Calculated properties

Q: What does ωB97M-V/SMD//B3LYP-D4 with no outer waters give for aqueous [WOF(OH)4]²⁻ (octahedral, doublet)?
A: The Wiberg bond order from W to F is 0.37, the Wiberg bond order from W to oxo is 1.62, the lowest Wiberg bond order from W to hydroxide is 0.56 and the highest Wiberg bond order from W to hydroxide is 0.63.